DFT results

Compound, Symmetry, Functional, Result
triclinic ScGd₅TeO₁₂, P1, PBEsol, mean Sc–neighbor distance (7 nearest neighbors) 2.302 Å
monoclinic ScLuSe₂O₆F₂, Pm, HSE06, mean Sc–neighbor distance (7 nearest neighbors) 2.185 Å; mean Lu–neighbor distance (7 nearest neighbors) 2.224 Å